Computed values

crystal; symmetry; case; theory; result
AsGa3P2; No. 156; (11-20)-oriented surface, d_slab = 5.8 Å; HSE06@PBE; computed band gap 0.90 eV
ordered Si0.5Ge0.5; No. 6; -; GFN1-xTB (tight binding); computed gap between filled and empty levels 0.082 eV